Formula & Symmetry & Case & Theory & Remark & Work function φ [eV] \\
\hline
ScPtCu & I4mm & (100) surface, 8.4 Å film & r2SCAN & - & 3.78 \\
PdAuSn$_{6}$Sb$_{2}$ & C2, monoclinic & (1 0 0) surface plane, slab thickness = 17.4 Å & r2SCAN & doubtful: the cells may differ in a second way, such as a distortion that only some of them made, so their differences needn't come from the stated change & 4.34 \\
La$_{3}$Ga$_{2}$Ge$_{4}$ & - & thin film exposing the (001) face, thickness ≈ 8 Å, indices referred to the ordered cell & HISS+SOC & - & 4.09 \\
In2GaN3 & P-3m1 & (10-10) surface, 5.5 Å film & vdW-DF & - & 4.96 \\
AuZn$_{2}$Ga & P4/mmm, tetragonal & (1 1 0) surface plane, slab thickness = 9.8 Å & HSE12 & - & 4.35 \\
Zr2Al3 & Fdd2 & (100) surface, 4.8 Å film & PBEsol & - & 3.90 \\
Ag$_{4}$Cu$_{3}$ & I4/mmm, tetragonal & (1 0 1) surface plane, slab thickness = 8.4 Å & r2SCAN & - & 4.23 \\
VCu$_{2}$ & - & thin film exposing the (101) face, approximately 10 Å thick, {331} in cubic notation, with gold replacing the outermost copper & LDA & doubtful & 5.16 \\